[HSE06] GeNb4Si3W2 (space group Imma, No. 74): calculated electronic band gap = 0.00 eV
[LDA] C6H4ClNO2 (space group P-1, No. 2), at 4.5 GPa: harmonic average of the effective mass of holes over crystal directions = 1.733 m_0
[LDA] AlGa3Mg2Pt4 (space group C2, No. 5) (remark: doubtful: it includes the strain energy of another functional's geometry): ΔH_f = -0.69 eV atom⁻¹
[MS2] FeLa2O6Sc (space group P-6m2, No. 187): magnetization M = 0.50 μB/atom
[r2SCAN] Sn3Si6C (space group Imm2), +0.5% biaxial strain in the (001) plane: unit-cell edge length a = 3.926 Å, b = 3.948 Å, c-axis length = 28.23 Å, theoretical density = 4.073 g cm⁻³, mean nearest-neighbour (NN) spacing = 2.350 Å, d_min(Sn–first shell) = 2.309 Å
[PBEsol] Fe3Pt2PdNi6 (space group Pmm2): ΔH_f = -0.11 eV atom⁻¹
[r2SCAN] Cd2PbSeTe2 (space group Cm, No. 8): mean atomic volume = 36.4 A^3/atom
[HSE06] Sr2YScAu4Zn4 (space group C2/m): calculated electronic band gap = 0.00 eV
[PBEsol] AlInMgO6Sn (space group R3, No. 146): ΔH_f = -2.27 eV atom⁻¹
[N12] NbTa6W5 (space group Immm, No. 71), -0.5% biaxial strain in the (001) plane: density of states within about 0.4 eV of the Fermi energy = 0.886 states/eV per atom
[r2SCAN] wolframite InO4Ta, +2% biaxial strain in the (010) plane: average electron effective mass = 1.06 m_0
[PBEsol] Fe2PdTe4 (space group C2/m, No. 12), spins up-up-down-down: max. atomic spin moment m_s = 1.101 μ_B, energy difference E − E(ferromagnetic start) = 26.83 meV per Fe atom, density of states within about 0.4 eV of the Fermi energy = 0.884 states/eV per atom
[LDA] Co4CuSn5 (space group P4/mmm, No. 123): density of states within about 0.2 eV of the Fermi energy = 0.856 states/eV per atom, spin polarization ratio near the Fermi energy = -40.00 %, max. atomic spin moment m_s = 0.485 μ_B
[WC] BaSiO3 (space group R-3m), +1.5% biaxial strain in the (0001) plane: calculated minimum direct energy gap = 3.463 eV
[HSE06] Ca2CdPSb (space group Cmc21), +1% uniaxial strain along [100], other dimensions held: calculated electronic band gap = 1.41 eV
[r2SCAN] ClF3PdRb2 (space group Amm2, No. 38) (remark: without LO-TO splitting): highest optical phonon frequency at Γ = 508 cm^-1
[PBEsol] In2Ni3Te2 (space group C2/m, No. 12), +0.5% biaxial strain in the (100) plane: density of states within about 0.2 eV of the Fermi energy = 0.483 states/eV per atom, E_strain = 0.331 meV per atom, average in-plane stress (tensile positive) = 0.584 GPa
[HSE06+BSE] Ag2F8U (space group I4/mmm, No. 139) (remark: doubtful): binding energy of the lowest Q = 0 exciton = 1.214 eV, lowest dipole-allowed exciton energy = 1.778 eV
[HSE06+D3(BJ)] C10H24Cu2N4O8 (space group P-1, No. 2), at 4 GPa (remark: not the ground state): calculated electronic band gap = 3.38 eV
[PET-OMat-S (machine-learned potential)] B3Nb5Ti (space group R3, No. 146): bulk modulus K = 167 GPa
[PET-OMat-S (machine-learned potential)] Fe3CuN (space group Pm-3m): ΔH_f = -0.06 eV atom⁻¹
[PBEsol] Ti3VC2P2 (space group P-3m1), +2.4% uniaxial strain along [0001]: density of states within about 0.4 eV of the Fermi energy = 0.437 states/eV per atom, E_strain = 5.608 meV per atom, uniaxial tensile stress (negative in compression) = 6.251 GPa
[PET-OMat-S (machine-learned potential)] GaGePt6 (space group I-42m, No. 121), +0.8% biaxial strain in the (001) plane: mean atomic volume = 15.6 A^3/atom
[r2SCAN] Cu7AuIn (space group Imm2): mean atomic volume = 13.3 A^3/atom